Task: estimate the r2SCAN result for Mn substituting for Al at the Σ5 (210)[001] symmetric tilt grain boundary in L12 Al3Sc (substituting for Al 3.9 Å from the boundary plane, one solute atom per 1.12 nm²) (remark: not checked against measurements).
Answer: E_seg relative to a substitutional site in bulk Al₃Sc (negative if bound) -0.12 eV